pre-addition complex of WO2Cl2 with BH3 en route to WH(O)(BH2O)Cl2 in the gas phase, S = 0 by r2SCAN-D4//ωB97X-D3(BJ) (remark: not checked against measurements) -> H − H(separated reactants) at 298 K -44.8 kJ mol⁻¹
reactant complex of the gas-phase abstraction Ru(chd)(CO)3 + NH2 → Ru(cyclo[CH2CHCHCHCHCH])(CO)3 + NH3, doublet; chd: 1,3-cyclohexadiene by r2SCAN-D4//ωB97X-D3(BJ) (remark: not checked against measurements) -> H − H(separated reactants) at 298 K -5.1 kJ mol⁻¹
the product complex of the gas-phase ligand exchange MoCl4 + AlH3 → MoHCl3 + AlH2Cl, triplet by PW6B95-D3(BJ)//ωB97X-D3(BJ) (remark: not checked against measurements) -> H − H(separated reactants) at 298 K -165.2 kJ mol⁻¹
reactant complex of the gas-phase protolysis Ir(acac)(cod) + HCl → Ir(cod)Cl + Hacac, singlet; Hacac: acetylacetone (enol), acac: acetylacetonate, cod: 1,5-cyclooctadiene by PW6B95-D3(BJ)//ωB97X-D3(BJ) (remark: not checked against measurements) -> H − H(separated reactants) at 298 K -33.0 kJ mol⁻¹
an intermediate of the gas-phase ligand exchange Ru(EtCp)2 + AlCl3 → Ru(EtCp)Cl + Al(EtCp)Cl2, singlet, with both the old and the new bonds by r2SCAN-D4//ωB97X-D3(BJ) (remark: not checked against measurements) -> H − H(separated reactants) at 298 K 28.4 kJ mol⁻¹
initial complex formed between RhF<sub>6</sub> and HI in the gas phase before protolytic cleavage to RhF<sub>5</sub>I and HF, total spin 3/2 by r2SCAN-D4//ωB97X-D3(BJ) (remark: not checked against measurements) -> H − H(separated reactants) at 298 K -49.2 kJ mol⁻¹
the reactant complex of the gas-phase ligand exchange AlF3 + SiH3N(CH3)2 → Al(N(CH3)2)F2 + SiH3F, singlet by PW6B95-D3(BJ)//ωB97X-D3(BJ) (remark: not checked against measurements) -> H − H(separated reactants) at 298 K -162.4 kJ mol⁻¹
the product complex of the gas-phase silylation Rh(hfac)(CO)2 + SiH4 → Rh(SiH3)(CO)2 + Hhfac, singlet; Hhfac: hexafluoroacetylacetone (enol), hfac: hexafluoroacetylacetonate by PBE0-D3(BJ)//ωB97X-D3(BJ) (remark: not checked against measurements) -> H − H(separated reactants) at 298 K 24.1 kJ mol⁻¹
post-reactive complex for RuOF<sub>4</sub> + AlH<sub>3</sub> → RuH(O)F<sub>3</sub> + AlH<sub>2</sub>F (ligand exchange, gas phase), spin singlet by PW6B95-D3(BJ)//ωB97X-D3(BJ) (remark: not checked against measurements) -> H − H(separated reactants) at 298 K -335.3 kJ mol⁻¹
an intermediate of the gas-phase ligand exchange Hf(CH3O)4 + AlH3 → HfH(CH3O)3 + AlH2(CH3O), singlet, with both the old and the new bonds by ωB97M-V//ωB97X-D3(BJ) (remark: not checked against measurements) -> H − H(separated reactants) at 298 K -154.4 kJ mol⁻¹
reactant complex (RC) for the abstraction HfI<sub>4</sub>(g) + CH<sub>3</sub>(g) → HfI<sub>3</sub>(g) + CH<sub>3</sub>I(g), doublet spin state by ωB97M-V//ωB97X-D3(BJ) (remark: not checked against measurements; strong spin-orbit coupling is left out) -> H − H(separated reactants) at 298 K -15.6 kJ mol⁻¹
the reactant complex of the gas-phase abstraction Ga(C2H5)3 + OH → Ga(CH3CH)(C2H5)2 + H2O, doublet by r2SCAN-D4//ωB97X-D3(BJ) (remark: not checked against measurements) -> H − H(separated reactants) at 298 K -209.8 kJ mol⁻¹